First-principles data

anti-Ruddlesden-Popper Sr₄P₂O (space group I4/mmm, no. 139) | r2SCAN+rVV10 | density: 3.90 g/cc | energy relative to competing phases: -32 meV atom⁻¹ | cohesive energy Ec: 4.34 eV atom⁻¹
τ-Ni₂₁Sn₂B₆ | DFT (r2SCAN) | density: 8.84 g/cc | energy relative to competing phases: -24 meV atom⁻¹ | cohesive energy Ec: 5.14 eV atom⁻¹ | total DOS at the Fermi energy: 0.55 per eV per atom
hexagonal Sc₂MgO (space group P6₃/mmc, no. 194) | DFT (r2SCAN) | density: 3.11 g/cc | energy relative to competing phases: 72 meV atom⁻¹ | cohesive energy Ec: 4.72 eV atom⁻¹ | total DOS at the Fermi energy: 0.66 per eV per atom
zircon-type NdVO₄ | DFT (r2SCAN) | density: 4.93 g/cc | energy relative to competing phases: -251 meV atom⁻¹
orthorhombic BaPbO₃ | r2SCAN+rVV10 | density: 8.33 g/cc | energy relative to competing phases: -42 meV atom⁻¹ | cohesive energy Ec: 4.73 eV atom⁻¹; vs lab value: BaPbO3 (perovskite type): density = 8.352 g/cm³ (X-ray cell volume)
triclinic SiAsS (space group P1̄, no. 2) | DFT (r2SCAN) | density: 3.02 g/cc | energy relative to competing phases: 67 meV atom⁻¹ | cohesive energy Ec: 3.85 eV atom⁻¹
Ba8Sr7TcO2(O2)15 (space group P1) | DFT (r2SCAN) | density: 5.08 g/cc | energy relative to competing phases: 131 meV atom⁻¹ | cohesive energy Ec: 4.62 eV atom⁻¹
tetragonal ZrCo₂Si₂ (space group I4/mmm, no. 139) | DFT (PBEsol) | density: 6.70 g/cc | energy relative to competing phases: -28 meV atom⁻¹ | total DOS at the Fermi energy: 0.48 per eV per atom
Co2TaSe2 (space group Pnma) | r2SCAN+rVV10 | density: 8.89 g/cc | energy relative to competing phases: 108 meV atom⁻¹ | cohesive energy Ec: 5.20 eV atom⁻¹ | total DOS at the Fermi energy: 0.33 per eV per atom
orthorhombic ThNi₅Si₃ (space group Cmcm, no. 63) | DFT (r2SCAN) | density: 8.20 g/cc | energy relative to competing phases: 1 meV atom⁻¹ | cohesive energy Ec: 5.49 eV atom⁻¹ | total DOS at the Fermi energy: 0.67 per eV per atom
Ca2Au9Zn3 (space group C2/c) | DFT (r2SCAN) | density: 13.01 g/cc | energy relative to competing phases: -11 meV atom⁻¹ | cohesive energy Ec: 3.30 eV atom⁻¹ | total DOS at the Fermi energy: 0.28 per eV per atom
orthorhombic Ca₃Pd₄Bi₈ (space group Pbam, no. 55) | revTPSS | density: 9.64 g/cc | total DOS at the Fermi energy: 0.39 per eV per atom